r²SCAN molecular dynamics gives the recoil ejection of Al from the surface of rearranged form of amorphous Al2O3 with OH (kick along the outward normal to the Al atom, which has 4 Al-O bonds to the surface and lies 3.04 Å below the highest atom, 1.11 nm² cell at 0 K, one trajectory after a recoil of 20.33 eV) (remark: a learned potential made the glass) a peak pull-back force F$_{max}$(Al) of 7.20 eV/Å, a displacement of Al along the outward surface normal at the maximum restoring force of 1.87 Å, an off-normal flight angle at the point of Al escape of 2 degrees, an in-plane E$_{k}$ of the Al recoil as it escapes the surface of 0.00 eV, a kinetic energy E$_{k}$ of the slab as the aluminum atom comes free of the surface of 1.44 eV and a maximum displacement magnitude among slab atoms when the Al recoil has just cleared the surface of 1.73 Å.